{"compound": "Ca4CoO5", "space_group": "P3m1", "method": "DFT-r2SCAN", "calculated direct band gap [eV]": 0.53}
{"compound": "HgTl2SiPo4", "space_group": "I-42m", "method": "r2SCAN+rVV10", "magnetic moment [μB per atom]": 0.0}
{"compound": "MgPtGe", "space_group": "F-43m", "method": "DFT-r2SCAN", "calculated band gap [eV]": 0.0}
{"compound": "Zn2Si2BN5", "space_group": "P2_1", "method": "DFT-r2SCAN", "calculated band gap [eV]": 4.2}
{"compound": "CsMgAs", "space_group": "P4/nmm", "method": "DFT-r2SCAN", "magnetic moment [μB per atom]": 0.0}
{"compound": "As2Te11Cl4", "space_group": "C2", "method": "r2SCAN+D4", "magnetic moment [μB per atom]": 0.0}
{"compound": "KLuTi2O6", "space_group": "Pmc2_1", "method": "r2SCAN+U", "magnetic moment [μB per atom]": 0.0}
{"compound": "Fe5Rh3O12", "space_group": "P1", "method": "DFT-r2SCAN", "E_form [eV per atom]": -1.3}
{"compound": "BaAlSiH", "space_group": "P3m1", "method": "G0W0@r2SCAN, before the exciton", "calculated E_g (G0W0, no excitonic correction) [eV]": 1.33}
{"compound": "V2O3", "space_group": "C2/m", "experiment": "V2O3 (monoclinic, C2/c): ordered moment = 1.2 μB (for V, antiferromagnetic phase)", "method": "r2SCAN+U", "remark": "the magnetic order is undecided", "maximum local moment m_max [Bohr magnetons]": 1.72, "magnetization [T]": 0.00, "modulus of the electron spin polarization P(E_F) [%]": 0.0, "FM stabilisation energy against the most favourable competing order [meV per magnetic atom]": -6}
{"compound": "monoclinic MoO2", "space_group": "P2_1/c", "experiment": "formation enthalpy = -588.9 kJ/mol (298 K)", "method": "DFT-r2SCAN", "E_form [eV per atom]": -2.1}
{"compound": "NaMn3O4", "space_group": "Pc", "method": "DFT-r2SCAN", "crystal density [g/cm3]": 4.03, "E_compound − E_competing phases [meV/atom]": 117, "atomisation energy per atom [eV per atom]": 4.64}
{"compound": "Hg2GeTe4", "space_group": "I-42m", "method": "r2SCAN+rVV10", "G-modulus [GPa]": 12, "Young's modulus E [GPa]": 32}
{"compound": "Zr2Ta3OsSi2", "space_group": "P4/mmm", "method": "DFT-PBE", "magnetic moment [μB per atom]": 0.0}
{"compound": "La2Co3Ge5", "space_group": "Ibam", "method": "DFT-PBE", "G-modulus [GPa]": 53.1, "Young's modulus E [GPa]": 137}
{"compound": "Sm2Ni3Zn", "space_group": "R-3m", "method": "DFT-PBE", "remark": "4f moments left out", "magnetic moment [μB per atom]": 0.0}
{"compound": "CaCo5", "space_group": "P6/mmm", "method": "DFT-PBE", "average volume per atom [Å³/atom]": 14}
{"compound": "KNiF2", "space_group": "P4/mmm", "method": "r2SCAN+U", "magnetic moment [μB per atom]": 0.0}
{"compound": "Cs3Lu2Br9", "space_group": "P-3m1", "method": "DFT-PBE", "magnetic moment [μB per atom]": 0.0}
{"compound": "CaMgSi", "space_group": "P4/nmm", "method": "DFT-PBE", "crystal density [g/cm3]": 2.18, "atomisation energy per atom [eV per atom]": 3.07, "density of states at the Fermi energy [per eV per atom]": 0.05}
{"compound": "Na2TiO3", "space_group": "Fddd", "experiment": "Na2TiO3 (phase not stated): density = 3.19 g/cm³", "method": "DFT-r2SCAN", "crystal density [g/cm3]": 3.66, "E_compound − E_competing phases [meV/atom]": 19, "atomisation energy per atom [eV per atom]": 5.20}
{"compound": "Cs4EuAl2Te6", "space_group": "C2/m", "method": "DFT-PBE", "magnetic moment [μB per atom]": 0.5}
{"compound": "Be2C", "space_group": "Fm-3m", "experiment": "density = 2.437 g/cm³ (CaF2 type, X-ray), cohesive energy = 5.12 eV per atom (cubic, atomization energy from thermochemical data at 298 K)", "method": "r2SCAN+rVV10", "crystal density [g/cm3]": 2.48, "atomisation energy per atom [eV per atom]": 5.46}
{"compound": "CsBaMoF6", "space_group": "F-43m", "method": "r2SCAN+U", "E_form [eV per atom]": -3.3}